Simulation summary

Within r2SCAN, Pd3SnPo in P-6m2 is found to have a net moment of 0.00 μB per atom.

Within PBEsol, CaMgCd4 in F-43m is found to have a net moment of 0.00 μB per atom.

Within rev-vdW-DF2, rhombohedral Sb2SI in R-3m, rhombohedral is found to have a net moment of 0.00 μB per atom.

cubic PdTlPb in F-43m, cubic was studied in PBEsol, where its net moment equals 0.00 μB per atom.

Within r2SCAN+rVV10, tetragonal LiBO2 is found to have a net moment of 0.00 μB per atom.

Within r2SCAN, triclinic CuMg2TaO5 in P1, triclinic is found to have a net moment of 0.00 μB per atom.

K2ScPb6 in P-3m1 was studied in r2SCAN, where its net moment equals 0.00 μB per atom.

monoclinic BaTi2O5 in C2, monoclinic was studied in r2SCAN, where its net moment equals 0.00 μB per atom.